According to r2SCAN meta-GGA, H_i in a-InGaZnO4 (quench rate 3 K/ps) (H sitting 1.70 Å from the In it is bonded to, first O neighbour of H at 2.77 Å, defect in the -1 charge state) (remark: a learned potential made the glass; this method's wavenumbers just missed their lab check) has a highest harmonic wavenumber of H of 1843 cm-1 and a Bader charge of H of -0.32 e.